We ran PBE on a neutral Li vacancy (VLi) in rhombohedral GaLiSe2 (R3m) (28-atom cell) and found that its mean outward shift of the defect site's first shell of neighbours is -0.208 Å and its largest shift of a host atom is 0.283 Å.

When a neutral vanadium vacancy (Vac_V) in trigonal VFe2N3 (P3m1) (24-atom cell) is calculated with PBEsol (remark: doubtful), the mean outward shift of the defect site's first shell of neighbours is 0.103 Å and the largest shift of a host atom is 0.201 Å.

When a neutral In vacancy in Ag6InSn (P4/mmm) (32-atom cell) is calculated with PBEsol, the mean outward shift of the defect site's first shell of neighbours is -0.046 Å and the largest shift of a host atom is 0.124 Å.

When a neutral Sn vacancy (VSn) in cubic SnBaO3 (35-atom cell) is calculated with PBEsol, the mean outward shift of the defect site's first shell of neighbours is 0.122 Å and the largest shift of a host atom is 0.193 Å.

When a neutral Ge vacancy (VGe) in tetragonal PbSiGe2 (P-4m2) (32-atom cell) is calculated with PBEsol, the mean outward shift of the defect site's first shell of neighbours is -0.410 Å and the largest shift of a host atom is 0.674 Å.

When a neutral S vacancy in PtS (P42/mmc) (under -0.75% of biaxial strain in the (001) plane, 32-atom cell) is calculated with PBEsol, the mean outward shift of the defect site's first shell of neighbours is -0.133 Å and the largest shift of a host atom is 0.135 Å.

We ran PBEsol on a neutral As antisite on the Sn site (AsSn) in rhombohedral SnZnAsSb (R3m) (28-atom cell) and found that its mean outward shift of the defect site's first shell of neighbours is -0.096 Å and its largest shift of a host atom is 0.102 Å.

We ran PBE on a neutral Sb vacancy (VSb) (8-fold site) in tetragonal Hf2CuSb3 (P-4m2) (24-atom cell) and found that its mean outward shift of the defect site's first shell of neighbours is -0.018 Å and its largest shift of a host atom is 0.090 Å.